Computed values

crystal & symmetry & theory & a [angstrom] & measured \\
\hline
rock-salt AgCl & Fm-3m & DFT-PBEsol & 5.445 & a = 5.547 Å (sodium chloride structure) \\